ωB97M-V/SMD//B3LYP-D4 with 12 explicit outer waters plus a DLPNO-CCSD(T) correction found without them predicts that the aqueous equilibrium [Ag(OH)(H2O)] ⇌ [Ag(OH)2]⁻ + H⁺ (remark: the same calculation in ωB97M-V/SMD missed its lab check; the method's mean absolute error on like measurements is 1.9 log units) has a pK_a at 25 °C of 10.8.